Crystal; System; Theory; Remark; ¹⁷O QCC (C_Q) [MHz]
a-InGaZnO₄ (cooling rate 3 K/ps); "O atom (bonded to 3 In and 1 Zn; 3.59 Å from the defect) at interstitial H (charge -1; as a hydroxyl; nearest metals Ga at 2.4 Å, Zn at 2.5 Å, Zn at 2.6 Å, In at 2.7 Å and In at 2.8 Å)"; LAK on r2SCAN geometries; "such values missed their lab check; a learned potential made the glass; metals trap two of the electrons, and in HSE06 such forms are almost never as stable as charge +1; includes a lasting rearrangement of the glass"; 3.72